Within PBEsol, the ordered Rb0.5Na0.5LiO (100) surface (Pmn2_1, No. 31) (3.4-Å-thick slab) is found to have a mean NN distance of 2.014 Å, a slab thickness d between the centres of the outermost atoms of 2.384 Å and a minimum nearest-neighbour distance of 1.790 Å.
An atomically thin sheet of 1T-stannic sulfide (2-layer slab) was studied in PBE+D3(BJ), where its mean NN distance equals 2.585 Å, its height difference Δz between the highest and lowest atoms equals 8.782 Å and its average layer spacing d_avg equals 5.814 Å.